DFT results

* V2SSe2Te (No. 156): rVV10 elastic stiffness coefficient c13 19.22 GPa, elastic stiffness coefficient c33 44.98 GPa, elastic stiffness coefficient c44 12.07 GPa, max. atomic spin moment m_s 1.155 Bohr magnetons, Hill-averaged Poisson ratio 0.288
* In2Ga5N7 (No. 119): PBEsol elastic stiffness coefficient c13 137.3 GPa, elastic stiffness coefficient c33 241.1 GPa, elastic stiffness coefficient c44 117.5 GPa, Hill-averaged Poisson ratio 0.286, Vickers hardness H_V from an empirical formula 12.82 GPa, longitudinal acoustic velocity (polycrystalline average) 6.636 km s⁻¹
* HfZrCO (No. 123): LDA elastic stiffness coefficient c13 95.55 GPa, elastic stiffness coefficient c33 618.2 GPa, elastic stiffness coefficient c44 105.5 GPa, Hill-averaged Poisson ratio 0.268, longitudinal acoustic velocity (polycrystalline average) 6.539 km s⁻¹, S-wave velocity of the polycrystalline material 3.682 km s⁻¹
* ordered SrTe0.25Se0.75 (No. 166): PBEsol elastic stiffness coefficient c13 29.66 GPa, elastic stiffness coefficient c33 68.70 GPa, elastic stiffness coefficient c44 35.62 GPa, Hill-averaged Poisson ratio 0.238, longitudinal acoustic velocity (polycrystalline average) 4.071 km s⁻¹, S-wave velocity of the polycrystalline material 2.389 km s⁻¹
* LuH2I (R-3m): rVV10 elastic stiffness coefficient c13 9.34 GPa, elastic stiffness coefficient c33 54.39 GPa, elastic stiffness coefficient c44 8.64 GPa, Hill-averaged Poisson ratio 0.270
* Al7P5As2 (R3m): PBEsol elastic stiffness coefficient c13 44.26 GPa, elastic stiffness coefficient c33 158.8 GPa, elastic stiffness coefficient c44 38.53 GPa, Hill-averaged Poisson ratio 0.274, Vickers hardness H_V from an empirical formula 6.618 GPa, longitudinal acoustic velocity (polycrystalline average) 7.128 km s⁻¹
* ordered Ge0.3Si0.7 (No. 160): PBEsol elastic stiffness coefficient c13 38.49 GPa, elastic stiffness coefficient c33 180.0 GPa, elastic stiffness coefficient c44 52.91 GPa, Hill-averaged Poisson ratio 0.222, Vickers hardness H_V from an empirical formula 8.876 GPa, longitudinal acoustic velocity (polycrystalline average) 7.048 km s⁻¹
* KNbS2 (P-6m2): PBEsol elastic stiffness coefficient c13 34.18 GPa, elastic stiffness coefficient c33 164.7 GPa, elastic stiffness coefficient c44 43.77 GPa, Hill-averaged Poisson ratio 0.238, longitudinal acoustic velocity (polycrystalline average) 5.857 km s⁻¹, S-wave velocity of the polycrystalline material 3.435 km s⁻¹